Relaxed structures from a DFT study of cyclo[CCCCHCHCH] adsorbed on Si/Ti-terminated Ti5Si3(0001)

They can include metastable forms and reference structures, such as a clean host or a free molecule. Learned potentials proposed many of the starting structures, and made any amorphous part.

A slab (C6H3Si36Ti54, net moment 1.7 μB), relaxed in rev-vdW-DF2 with the first 48 atoms held:
99
Lattice="12.894 0 0 -6.447 11.1665 0 0 0 25" pbc="T T F"
Si 6.447 0.807 6
Si 2.525 1.458 6
Si 10.369 1.458 6
Ti 0 1.858 6
Ti 4.838 2.793 6
Ti 8.056 2.793 6
Si 0 4.529 6
Si 3.922 5.18 6
Si 8.972 5.18 6
Ti 6.447 5.58 6
Ti -1.609 6.515 6
Ti 1.609 6.515 6
Si 6.447 8.251 6
Si -2.525 8.902 6
Si 2.525 8.902 6
Ti 0 9.303 6
Ti -4.838 10.237 6
Ti 4.838 10.237 6
Ti 4.298 0 7.276
Ti 8.596 0 7.276
Ti -2.149 3.722 7.276
Ti 2.149 3.722 7.276
Ti -4.298 7.444 7.276
Ti 4.298 7.444 7.276
Ti 1.609 0.929 8.552
Ti 11.285 0.929 8.552
Ti 6.447 1.864 8.552
Si 3.922 2.264 8.552
Si 8.972 2.264 8.552
Si 0 2.915 8.552
Ti 4.838 4.651 8.552
Ti 8.056 4.651 8.552
Ti 0 5.586 8.552
Si -2.525 5.987 8.552
Si 2.525 5.987 8.552
Si 6.447 6.637 8.552
Ti -1.609 8.373 8.552
Ti 1.609 8.373 8.552
Ti 6.447 9.308 8.552
Si -3.922 9.709 8.552
Si 3.922 9.709 8.552
Si 0 10.36 8.552
Ti 4.298 0 9.829
Ti 8.596 0 9.829
Ti -2.149 3.722 9.829
Ti 2.149 3.722 9.829
Ti -4.298 7.444 9.829
Ti 4.298 7.444 9.829
Ti 0 9.281 11.017
Si 6.447 0.753 11.139
Si 2.543 1.466 11.066
Si 10.35 1.466 11.066
Ti 0 1.816 11.072
Ti 4.866 2.797 11.089
Ti 8.028 2.797 11.089
Si 0 4.48 11.148
Si 3.884 5.194 11.113
Si 9.01 5.194 11.113
Ti 6.447 5.554 11.093
Ti -1.574 6.534 11.056
Ti 1.575 6.534 11.055
Si 6.447 8.232 11.057
Si -2.56 8.925 11.11
Si 2.559 8.924 11.109
Ti -4.87 10.253 11.074
Ti 4.869 10.253 11.075
Ti 4.238 0.026 12.539
Ti 8.655 0.024 12.539
Ti 2.148 3.654 12.542
Ti 10.747 3.654 12.541
Ti 4.371 7.453 12.508
Ti 8.523 7.452 12.508
Ti 1.646 0.892 13.456
Ti 11.245 0.894 13.457
Ti 6.447 1.907 13.482
Ti 4.86 4.626 13.453
Ti 8.034 4.625 13.454
Si -2.57 6 13.515
Si 2.571 6.001 13.514
Ti -1.504 8.308 13.499
Ti 1.504 8.308 13.499
Ti 6.447 9.276 13.455
Si 0 10.441 13.494
Si 3.961 2.281 13.74
Si 8.932 2.281 13.738
Si 0 2.774 13.683
Ti 0.001 5.395 13.747
Si 6.447 6.573 13.744
Si -3.94 9.69 13.668
Si 3.942 9.691 13.671
C -0.001 7.401 14.654
C -1.258 6.777 14.983
C 1.257 6.782 14.984
C -1.232 5.614 15.82
C 1.235 5.619 15.821
H -2.159 5.109 16.1
H 2.165 5.12 16.102
C 0.003 5.042 16.194
H 0.005 4.107 16.756

A slab (C6H3Si36Ti54, net moment 1.9 μB), relaxed in rev-vdW-DF2 with the first 48 atoms held:
99
Lattice="12.894 0 0 -6.447 11.1665 0 0 0 25" pbc="T T F"
Si 6.447 0.807 6
Si 2.525 1.458 6
Si 10.369 1.458 6
Ti 0 1.858 6
Ti 4.838 2.793 6
Ti 8.056 2.793 6
Si 0 4.529 6
Si 3.922 5.18 6
Si 8.972 5.18 6
Ti 6.447 5.58 6
Ti -1.609 6.515 6
Ti 1.609 6.515 6
Si 6.447 8.251 6
Si -2.525 8.902 6
Si 2.525 8.902 6
Ti 0 9.303 6
Ti -4.838 10.237 6
Ti 4.838 10.237 6
Ti 4.298 0 7.276
Ti 8.596 0 7.276
Ti -2.149 3.722 7.276
Ti 2.149 3.722 7.276
Ti -4.298 7.444 7.276
Ti 4.298 7.444 7.276
Ti 1.609 0.929 8.552
Ti 11.285 0.929 8.552
Ti 6.447 1.864 8.552
Si 3.922 2.264 8.552
Si 8.972 2.264 8.552
Si 0 2.915 8.552
Ti 4.838 4.651 8.552
Ti 8.056 4.651 8.552
Ti 0 5.586 8.552
Si -2.525 5.987 8.552
Si 2.525 5.987 8.552
Si 6.447 6.637 8.552
Ti -1.609 8.373 8.552
Ti 1.609 8.373 8.552
Ti 6.447 9.308 8.552
Si -3.922 9.709 8.552
Si 3.922 9.709 8.552
Si 0 10.36 8.552
Ti 4.298 0 9.829
Ti 8.596 0 9.829
Ti -2.149 3.722 9.829
Ti 2.149 3.722 9.829
Ti -4.298 7.444 9.829
Ti 4.298 7.444 9.829
Ti 0.012 1.823 11.025
Ti 4.875 10.245 11.025
Si 6.443 0.778 11.085
Si 2.564 1.481 11.094
Ti 4.871 2.808 11.075
Ti 8.026 2.81 11.09
Si 0.003 4.471 11.134
Si 3.906 5.189 11.066
Si 8.995 5.198 11.085
Ti 6.451 5.544 11.076
Ti -1.574 6.512 11.082
Ti 1.583 6.53 11.089
Si 6.446 8.206 11.093
Si -2.535 8.908 11.082
Si 2.577 8.928 11.134
Ti 0.02 9.273 11.082
Ti -4.86 10.25 11.125
Si 10.345 1.472 11.151
Ti 8.552 0.043 12.54
Ti 10.686 3.739 12.54
Ti 2.207 3.752 12.532
Ti -4.286 7.449 12.531
Ti 4.301 7.379 12.532
Ti -2.148 11.153 12.531
Ti -1.583 8.358 13.438
Ti 1.58 0.944 13.462
Ti 6.446 1.832 13.473
Si -0.001 2.981 13.502
Ti 4.839 4.65 13.459
Ti 8.084 4.667 13.473
Ti 0 5.608 13.487
Ti 1.591 8.362 13.487
Ti 6.419 9.324 13.462
Si 3.866 9.677 13.501
Ti 11.403 0.861 13.703
Si 3.96 2.273 13.666
Si 8.925 2.291 13.703
Si -2.491 6.014 13.697
Si 2.488 6.008 13.723
Si 6.458 6.6 13.667
Si -3.942 9.72 13.715
Si -0.007 10.317 13.697
C -6.366 11.117 14.724
C -5.166 10.43 15.083
C 12.036 0.494 15.648
C -4.933 10.299 16.495
H -4.04 9.784 16.856
C 12.314 0.338 16.993
C -5.842 10.825 17.397
H 11.638 0.727 17.759
H -5.64 10.713 18.465
